DFT results

1. AuSnSb (No. 198): r2SCAN computed energy band gap 0.00 eV
2. La2CrCo3P4 (P-4m2): LDA+SOC computed energy band gap 0.00 eV
3. Fe4Ga (No. 87): r2SCAN computed energy band gap 0.00 eV
4. RbHg2AlTe4 (I222): evGW@r2SCAN computed energy band gap 2.53 eV
5. Li2HgSiSSe3 (No. 8): PBE0 computed energy band gap 2.91 eV
6. CaAg2PbSSe3 (No. 1), at 1.5 GPa: HSE06 computed energy band gap 0.00 eV
7. CaPuO4 (R-3m): M06-SX (remark: doubtful) computed energy band gap 0.00 eV
8. Cd2Sn2Se3Te (No. 99): PBEsol computed energy band gap 0.00 eV
9. NaAgTlPO4 (No. 82): HSE06 computed energy band gap 4.06 eV
10. LaAu2ZnGe (No. 129): PBEsol computed energy band gap 0.00 eV
11. UMo4C4 (No. 87): HSE06 computed energy band gap 0.00 eV
12. TlLi2BiCl6 (No. 148): SCAN0 computed energy band gap 5.15 eV